Calculated properties

Within r2SCAN meta-GGA, CaLaO(BO<sub>3</sub>) in R3, no. 146 is found to have a theoretical density of 4.36 g/cm³, an energy relative to competing phases of 50 meV per atom and a cohesive energy of 6.64 eV atom⁻¹.
Within r2SCAN+rVV10, Cs<sub>2</sub>SnI<sub>2</sub>Cl<sub>2</sub> in Fmm2, no. 42 is found to have a theoretical density of 4.05 g/cm³, an energy relative to competing phases of -8 meV per atom and a cohesive energy of 3.11 eV atom⁻¹.
sodium hexafluoroarsenate in Cm, no. 8 was studied in r2SCAN meta-GGA, where its theoretical density equals 2.81 g/cm³.
LaInS2 in R-3m was studied in optB86b-vdW, where its theoretical density equals 4.65 g/cm³ and its energy relative to competing phases equals 95 meV per atom.
Within r2SCAN meta-GGA, Sc<sub>3</sub>Sb<sub>2</sub>S in P-3m1, no. 164 is found to have a theoretical density of 5.00 g/cm³, an energy relative to competing phases of 55 meV per atom and an electronic DOS g(E<sub>F</sub>) of 0.31 per eV per atom.
Within r2SCAN+rVV10, HgTl<sub>3</sub>Bi in R3m, no. 160 is found to have a theoretical density of 11.71 g/cm³, an energy relative to competing phases of 38 meV per atom, a cohesive energy of 2.07 eV atom⁻¹ and an electronic DOS g(E<sub>F</sub>) of 0.39 per eV per atom.
Within r2SCAN+rVV10, CsCuZrTe<sub>3</sub> in Cmcm, no. 63 is found to have a theoretical density of 5.82 g/cm³, an energy relative to competing phases of -33 meV per atom, a cohesive energy of 4.04 eV atom⁻¹ and an electronic DOS g(E<sub>F</sub>) of 0.06 per eV per atom.
Within r2SCAN meta-GGA, BaPdAg<sub>3</sub> in I4mm, no. 107 is found to have a theoretical density of 8.07 g/cm³, an energy relative to competing phases of 68 meV per atom, a cohesive energy of 3.18 eV atom⁻¹ and an electronic DOS g(E<sub>F</sub>) of 0.36 per eV per atom.
Zr<sub>2</sub>RuH in I4/mcm, no. 140 was studied in DFT (PBE), where its theoretical density equals 7.69 g/cm³, its energy relative to competing phases equals 147 meV per atom, its cohesive energy equals 5.75 eV atom⁻¹ and its electronic DOS g(E<sub>F</sub>) equals 1.15 per eV per atom.
Ba(SeH)<sub>2</sub> in Pnma, no. 62 was studied in r2SCAN+rVV10, where its theoretical density equals 3.87 g/cm³, its energy relative to competing phases equals 27 meV per atom and its cohesive energy equals 3.42 eV atom⁻¹.
strontium fluoroiodide in Pnma, no. 62 was studied in r2SCAN meta-GGA, where its theoretical density equals 4.58 g/cm³, its energy relative to competing phases equals 46 meV per atom and its cohesive energy equals 4.41 eV atom⁻¹.
InZrS<sub>2</sub> in P-6m2, no. 187 was studied in r2SCAN meta-GGA, where its theoretical density equals 4.69 g/cm³, its cohesive energy equals 4.76 eV atom⁻¹ and its electronic DOS g(E<sub>F</sub>) equals 0.327 per eV per atom.
KTaTe<sub>3</sub> in P6<sub>3</sub>/mmc, no. 194 was studied in r2SCAN+rVV10, where its theoretical density equals 6.02 g/cm³, its energy relative to competing phases equals 41 meV per atom, its cohesive energy equals 3.99 eV atom⁻¹ and its electronic DOS g(E<sub>F</sub>) equals 0.40 per eV per atom.
Within r2SCAN meta-GGA, Ba3Sc2O5Te in P4/mmm is found to have a theoretical density of 5.62 g/cm³ and a cohesive energy of 6.00 eV atom⁻¹.
Within r2SCAN+rVV10, TaGe in Pnma, no. 62 is found to have a theoretical density of 12.81 g/cm³, a cohesive energy of 6.30 eV atom⁻¹ and an electronic DOS g(E<sub>F</sub>) of 0.65 per eV per atom.
ordered SnBr<sub>1.75</sub>Cl<sub>0.25</sub> in Pm, no. 6 was studied in r2SCAN+rVV10, where its theoretical density equals 4.93 g/cm³, its energy relative to competing phases equals 9 meV per atom and its cohesive energy equals 3.00 eV atom⁻¹.
TiZnAl in Imma was studied in r2SCAN meta-GGA, where its theoretical density equals 5.10 g/cm³, its energy relative to competing phases equals 18 meV per atom, its cohesive energy equals 3.62 eV atom⁻¹ and its electronic DOS g(E<sub>F</sub>) equals 0.45 per eV per atom.
Within r2SCAN meta-GGA, Li2CoAl2Si in P3m1 is found to have a theoretical density of 3.52 g/cm³, a cohesive energy of 3.49 eV atom⁻¹ and an electronic DOS g(E<sub>F</sub>) of 0.22 per eV per atom.
Within DFT (PBEsol), Y2ThIrBr3 in P21/m is found to have a theoretical density of 6.62 g/cm³ and an electronic DOS g(E<sub>F</sub>) of 0.51 per eV per atom.
NaAgSnO<sub>3</sub> in C2/m, no. 12 was studied in r2SCAN meta-GGA, where its theoretical density equals 6.40 g/cm³, its energy relative to competing phases equals 55 meV per atom and its cohesive energy equals 4.03 eV atom⁻¹.
Within r2SCAN+rVV10, Ca<sub>3</sub>PbF<sub>4</sub> in P4/mmm, no. 123 is found to have a theoretical density of 4.76 g/cm³, an energy relative to competing phases of 6 meV per atom, a cohesive energy of 5.04 eV atom⁻¹ and an electronic DOS g(E<sub>F</sub>) of 0.15 per eV per atom.
Tb2W2C3 in C2/m was studied in r2SCAN meta-GGA, where its theoretical density equals 11.51 g/cm³, its energy relative to competing phases equals -26 meV per atom and its electronic DOS g(E<sub>F</sub>) equals 0.22 per eV per atom.
ordered Sn<sub>1.5</sub>Si<sub>0.5</sub>SF<sub>3</sub> in P31m, no. 157 was studied in r2SCAN+rVV10, where its theoretical density equals 4.45 g/cm³, its energy relative to competing phases equals 99 meV per atom and its cohesive energy equals 4.36 eV atom⁻¹.
Tl<sub>2</sub>Pd<sub>5</sub>Se<sub>6</sub> in R-3m, no. 166 was studied in DFT (PBEsol), where its theoretical density equals 8.38 g/cm³ and its electronic DOS g(E<sub>F</sub>) equals 0.25 per eV per atom.